DFT results

Crystal, Symmetry, System, Theory, Remark, Substitution energy [eV]
CrPt9Ga2, P4/mmm, "Ge_{Ga}, 1 out of 8", PET-OMat-S (machine-learned potential), -, 0.73
Ga3Al4PAs6, Cm, "Cd_{Ga} (next to 2 As and 2 P), 1 out of 6", r2SCAN+D3(BJ), doubtful: it includes the strain energy of another functional's geometry, 1.41
niobium pentoxide (Nb2O5), P-1, "Sn_{Nb}, 1 out of 8", r2SCAN+D3(BJ), doubtful: it includes the strain energy of another functional's geometry, 6.00
Sr2Zn4AlSn3, C222, "Ga substituting for Zn (site 2 of 3), 1 in 12", vdW-DF, doubtful: it includes the strain energy of another functional's geometry, 0.01
In2Ga2BAs5, I-4m2, "C substituting for B, 1 in 5", r²SCAN, doubtful, 2.88
Mg2PtGaO6, R3, "Si_{Ga}, 1 out of 4", rev-vdW-DF2, doubtful: it includes the strain energy of another functional's geometry, -2.87
Mg3Nb6O11, P-3m1, "Y_{Mg} (6-fold site), 1 out of 6", vdW-DF-cx, doubtful: it includes the strain energy of another functional's geometry, -0.57
C14 Laves phase TaCo2, -, "Sn_{Co} (site 2 of 2), 1 out of 24", HSE, doubtful: it includes the strain energy of another functional's geometry, -0.44